First-principles data

PBEsol ΔSCF on r2SCAN+rVV10 geometries predicts that a surface Hf atom (bonded to 6 O, and to Cl of the adsorbate; 2.0 Å below the adsorbate-free surface's top heavy atom) beside reacted SiMe3Cl (split into C3H9Si (on O) and Cl (on Hf)) on hydroxyl-covered monoclinic HfO2(-111) with OH densities of 2.3 nm⁻² (terminal) and 2.3 nm⁻² (bridging) (coverage 0.76 per nm²) (remark: its lab check passed, but had no case like this; its calibration, in a metal, may not carry over; other products may be lower; less sure for a transition metal in a compound) has a core-level Hf 4f7/2 binding energy (from the vacuum level of the adsorbate-free surface, calibrated to one measured line) of 21.05 eV.